Simulation summary

formula; functional; remark; Ti-N bond length in the transition state (breaking bond) [Å]; net atomic Bader charges summed over the adsorbate in the transition state [e]; zero-point energy correction to the forward activation energy [eV]
dissociation of adsorbed TiNBr into adsorbed TiBr and adsorbed N on the N/Ti-terminated (100) surface of TiN; rev-vdW-DF2; the saddle has no imaginary mode on a rigid slab; 3.59; -0.51; -0.01